DFT results

Crystal & Space group & System & Theory & Result \\
\hline
Ni & - & (110) film, about 9 Å thick, with Pd for the outermost Ni & GGA-PBEsol & DOS within ~0.2 eV of E$_{F}$ 1.652 states/eV per atom; spin polarization around the Fermi energy -72.66 %; largest single-site spin moment (m$_{max}$) 0.790 μ_B \\
BiSbSeTe2 & R3m & sheet, 1 layer & r²SCAN+rVV10 & calculated direct band gap 1.260 eV \\
W & Im-3m & - & revPBE & DOS within ~0.4 eV of E$_{F}$ 0.470 states/eV per atom \\
PtCuAl$_{4}$ & P4/mmm, tetragonal & (101) surface plane, 10.1 Å thick & GGA-PBE & DOS within ~0.2 eV of E$_{F}$ 0.402 states/eV per atom \\